compound  symmetry  theory  C44 [GPa]  Poisson's ratio (Voigt–Reuss–Hill average)
CuNa2S4Sb  I-42m  PET-MAD-S 1.6 (machine-learned potential)  2.46  0.403